{"compound": "CrPd9Cu2", "space_group": "P4/mmm", "system": "neutral Pd-on-Cr antisite, 48-atom cell, from the pure elements", "method": "BEEF-vdW", "remark": "not the ground state; doubtful: it includes the strain energy of another functional's geometry", "defect formation energy [eV]": 0.4}
{"compound": "Ca4Mg", "space_group": "Cc", "system": "neutral N interstitial, 30-atom cell", "method": "DFT (r2SCAN)", "density of states within about 0.4 eV of the Fermi level [states/eV per atom]": 0.954}
{"compound": "Cs2TeCl4I2", "space_group": "I4/mmm", "method": "HISS+SOC", "theoretical band gap [eV]": 2.5}
{"compound": "orthorhombic indium monosulfide", "system": "Mg_In, 1 out of 16", "method": "DFT-PBEsol", "substitution energy [eV]": -0.3}
{"compound": "Pt4ZnAu3", "space_group": "Fmm2, #42", "method": "PET-OMAD-S (machine-learned potential)", "shear modulus (Hill average) [GPa]": 36.83, "Young's modulus (Hill average) [GPa]": 104.2, "highest zone-centre vibration of the computed cell [cm⁻¹]": 180.6, "energy of mixing from PtZn and PtAu in the Pmmn structure [meV/atom]": -7.573, "Poisson's ratio (Hill average)": 0.414, "longitudinal speed of sound in a polycrystal [km/s]": 3.619}
{"compound": "ordered In0.25Ga0.75As0.25Sb0.75", "space_group": "Cm, #8", "method": "r2SCAN+SOC", "density of states within about 0.4 eV of the Fermi level [states/eV per atom]": 0.380}
{"compound": "wurtzite-stannite Ag2HgSnSe4", "system": "Au_Hg, 1 out of 4", "method": "BEEF-vdW", "theoretical gap between filled and empty levels [eV]": 0.000}
{"compound": "(11-20) alpha-molybdenum diboride surface", "system": "thickness t = 4.5 Å", "method": "DFT (LDA)", "density of states within about 0.2 eV of the Fermi level [states/eV per atom]": 0.566}
{"compound": "CdZn5S3Se3", "space_group": "R3, #146", "system": "neutral V_S (site 1 of 3), 24-atom supercell, elemental reference states", "method": "AM05", "remark": "doubtful: it includes the strain energy of another functional's geometry", "defect formation energy [eV]": 3.5}
{"compound": "Pd5AuIn6", "space_group": "P2/m", "method": "hybrid DFT (HSE06)", "remark": "doubtful: it includes the strain energy of another functional's geometry", "energy of formation [eV per atom]": -0.6}
{"compound": "Co5Cu", "space_group": "Pm", "method": "DFT (r2SCAN)", "density of states within about 0.4 eV of the Fermi level [states/eV per atom]": 0.753, "spin polarisation near the Fermi level [%]": -65.59, "largest spin moment on one atom [μB]": 1.848}
{"compound": "WSi4C5", "space_group": "R3m", "system": "Nb substituting for W, 1 in 4", "method": "DFT-PBEsol", "density of states within about 0.4 eV of the Fermi level [states/eV per atom]": 0.229}
{"compound": "K3Ta2FeO9", "space_group": "P-3m1, #164", "system": "neutral V_O (next to 1 Fe and 1 Ta), 30-atom simulation cell", "method": "DFT (r2SCAN)", "mean outward shift of the defect site's first shell of neighbours [Å]": 0.255, "largest shift of a host atom [Å]": 0.313}
{"compound": "V5Mo3", "space_group": "P4/mmm", "system": "(110) surface, 10.7 Å film", "method": "HISS", "remark": "doubtful: it includes the strain energy of another functional's geometry", "surface energy [J/m²]": 3.0}
{"compound": "(010) SnTiO3 surface", "space_group": "P2_1/m, #11", "system": "thickness t = 5.6 Å", "method": "SevenNet-l3i5 (machine-learned potential)", "surface energy [J/m²]": 0.5}
{"compound": "(110) SrPtAs surface", "space_group": "I4_1md, #109", "system": "thickness t = 13.6 Å", "method": "DFT (r2SCAN)", "surface energy [J/m²]": 0.8}
{"compound": "Ga2AlBAs4", "space_group": "Cm, #8", "system": "neutral Cu_i, 48-atom supercell, elemental reference states", "method": "hybrid DFT (HSE06)", "remark": "doubtful: it includes the strain energy of another functional's geometry", "defect formation energy [eV]": 1.9}
{"compound": "(100) YRuO3 surface", "space_group": "Pnma, #62", "system": "thickness t = 8.7 Å", "method": "DFT-PBEsol", "remark": "doubtful", "surface energy [J/m²]": 1.6}
{"compound": "La2PtPd2", "space_group": "Immm, #71", "method": "vdW-DF3-opt2", "density of states within about 0.2 eV of the Fermi level [states/eV per atom]": 0.573}
{"compound": "(11-20) IrRhCoNi surface", "space_group": "R3m, #160", "system": "thickness t = 5.3 Å", "method": "DFT-PBEsol", "surface energy [J/m²]": 2.9}
{"compound": "Si4CGe3", "space_group": "I-42m", "system": "(100) surface, 7.9 Å film", "method": "hybrid DFT (HSE06)", "ionization potential [eV]": 5.0}
{"compound": "GeGa2O4", "space_group": "Ama2", "system": "Sn substituting for Ga, 1 in 12", "method": "vdW-DF-cx", "remark": "doubtful: it includes the strain energy of another functional's geometry", "substitution energy [eV]": 2.2}
{"compound": "Zr5Al2Sn", "space_group": "Fmmm, #69", "system": "Ti_Zr (14-fold site), 1 out of 20", "method": "DFT (r2SCAN)", "density of states within about 0.4 eV of the Fermi level [states/eV per atom]": 1.114}
{"compound": "B3N2P", "space_group": "C222, #21", "system": "C_N (site 3 of 3), 1 out of 8", "method": "SevenNet-l3i5 (machine-learned potential)", "substitution energy [eV]": 1.5}